Computed values

compound  symmetry  case  theory  remark  result
CaCN₂  R3̄m, No. 166  lithium atom occupying a calcium lattice site  r²SCAN with HSE06 band edges  further charges may be stable  unpaired-spin count for q = 0 1; unpaired-spin count for q = -1 0.00
Ga0.891Al0.109As  F-43m  random alloy  r2SCAN  -  ΔE_mix 1.3 meV/atom; enthalpic interaction parameter 0.027 eV per shared site; ρ_calc 5.10 g/cc; volume in excess of the Vegard's law prediction 0.0 %